Simulation summary

r²SCAN predicts that rhombohedral Ni2AuSn2Sb2(10-11) surface [R-3m] (11.0 Å slab) has a work function of 4.42 eV. HSE06 predicts that a thin (001)-oriented layer of Hf2CoNi6 (film thickness ~12 Å, plane indexed on the ordered lattice, Pt replacing the outermost Ni atoms) has a density of states within about 0.2 eV of the Fermi level of 0.295 states/eV per atom, a spin polarisation near the Fermi level of -5.83 % and a largest spin moment on one atom of 1.941 μB.